Computed values

| crystal | space group | theory | result |
|---|---|---|---|
| La2Cu2O5 | Pbam | r²SCAN | bulk elastic modulus 136 GPa |
| HgAlF5 | Immm | r²SCAN | mean Bader atomic volume of mercury 18.2 Å^3; mean Bader atomic volume of aluminum 3.0 Å^3; mean Bader atomic volume of fluorine 14.9 Å^3 |
| RbMgAsS3 | P21/m | r²SCAN + SOC | energy separation of the spin-split valence bands 0.00 meV; α (VB spin splitting) 0.00 eV Å; magnitude of the conduction-band spin splitting 0.00 meV; conduction-band spin-splitting coefficient α 0.00 eV Å |
| BiMn(BO3)2 | P-1 | r²SCAN+U | second-order elastic constant C45 2.9 GPa; second-order elastic constant C46 -16.2 GPa; second-order elastic constant C56 -26.9 GPa |
| BaCd2CoF8 | P2/m | r²SCAN+U | formation energy per atom -2.81 eV atom⁻¹ |
| Ga2CrVO6 | R3 | r²SCAN+U shifted to the HSE06 gap | direct optical absorption onset E_onset at 1 μm⁻¹ 3.14 eV; computed energy difference ΔE (absorption onset minus band gap) 0.03 eV; direct optical absorption onset E_onset at 10 μm⁻¹ 4.43 eV; direct-transition absorption coefficient α(589 nm) 0.00 per μm; theoretical maximum power conversion efficiency of a 0.5 μm thick solar cell from direct absorption 2.3 % |
| V4Pt2CN | P-3m1 | r²SCAN | per-atom electron population of the occupied N(2p) states 4.1; occupied N 2p band center relative to the Fermi level -6.81 eV |
| CeCuOS | P4/nmm | r²SCAN | convex hull distance ΔE_hull 47 meV atom⁻¹; cohesive energy of the solid 5.63 eV atom⁻¹; density 6.36 g/cc |